Simulation summary

Task: estimate the binary-encounter-Bethe (BEB) theory on G0W0 levels//ωB97X-D3(BJ) result for gaseous Mg(NH2)(OiPr) (name: amido(isopropoxo)magnesium) (remark: not checked against measurements).
Answer: total ionization cross section at an incident electron energy of 10 eV 0.236 Å², total ionization cross section at an incident electron energy of 12 eV 0.979 Å², total ionization cross section at an incident electron energy of 15 eV 2.77 Å², total ionization cross section at an incident electron energy of 20 eV 6.51 Å², total ionization cross section at an incident electron energy of 30 eV 11.7 Å² and total ionization cross section at an incident electron energy of 50 eV 15.8 Å²

Q: What does r²SCAN give for Sc_Hf-W_Hf in HfZrO4 [Pc] (an ordered alloy, in its lowest form at each charge) (remark: the supercell may bias an open shell's anisotropy; not checked against measurements)?
A: The dE_f/dε for biaxial strain in the (001) plane, tension positive, q = 0 is 69 meV/% and the formation energy change per unit tensile strain under [100] uniaxial stress, defect charge 0 is 21 meV/%.